DFT results

ScCuSrSeS₂ (space group #63)
functional: r2SCAN
E(VB) − E(VB−1): 0.03 eV

GaCs₂Sb₂ (space group #62)
functional: r2SCAN+rVV10
Bader partial charge averaged over Cs sites: 0.73 e
Bader partial charge averaged over Ga sites: 0.12 e
Bader partial charge averaged over Sb sites: -0.79 e

SnAuPSe₃ (space group #2)
functional: r2SCAN+rVV10
first-neighbor distance r(P–Se): 2.27 Å
first-neighbor distance r(Au–Se): 2.48 Å
first-neighbor distance r(Sn–Se): 2.73 Å

GaIr₂Sc₄ (space group #166), 193Ir Mössbauer parameters
functional: r2SCAN
Ir Mössbauer isomer shift with respect to iridium metal: 2.30 mm/s

TiVAl (space group C2/m)
functional: r2SCAN
heat of formation: -0.3 eV atom⁻¹

CrBiO₄Cl (space group #12)
functional: r2SCAN
E(VB) − E(VB−1): 0.25 eV

Rb₃H₃As₂O₈ (space group #1)
functional: r2SCAN
electron band mass: 0.51 m_e

Au₁₁CuCa (space group #12)
functional: r2SCAN
first-neighbor distance r(Cu–Au): 2.63 Å
first-neighbor distance r(Au–Au): 2.75 Å
first-neighbor distance r(Ca–Au): 3.20 Å

In₉Ba₅ (space group #63)
functional: r2SCAN
first-neighbor distance r(In–In): 3.03 Å
first-neighbor distance r(Ba–In): 3.54 Å

Rh₅V₃ (space group #38)
functional: r2SCAN
elastic constant C44: 111 GPa
elastic constant C55: 87.0 GPa
elastic constant C66: 104 GPa

AlGaSc (space group #62)
functional: r2SCAN
density of states at the Fermi level: 0.63 per eV per atom

Sn₈NiLa₄ (space group #25)
functional: r2SCAN
elastic constant C44: 37.6 GPa
elastic constant C55: 38.8 GPa
elastic constant C66: 50.0 GPa

WIrTe₄ (space group #8)
functional: r2SCAN+rVV10
Bader partial charge averaged over Ir sites: -0.45 e
Bader partial charge averaged over W sites: 0.88 e
Bader partial charge averaged over Te sites: -0.11 e

Y₂LiCsS₄ (space group #63)
functional: r2SCAN+rVV10
density-of-states mass of conduction electrons: 0.71 m_e
N_c at 300 K: 1.5e+19 per cm³
energy of the next conduction band above the lowest one: 0.03 eV
m_h: 1.5 m_e
hole DOS mass m_dh: 3.0 m_e
effective density of states at the valence band edge at 300 K: 1.3e+20 per cm³

PaCoAgO₄ (space group #74)
functional: r2SCAN+U shifted to the HSE06 gap
refractive index along the a axis at 589 nm: 2.10
refractive index n_b at 589 nm: 2.29
refractive index along the c axis at 589 nm: 2.25

BaTi(AsO4)2 (space group P-3)
functional: r2SCAN
E(VB) − E(VB−1): 0.00 eV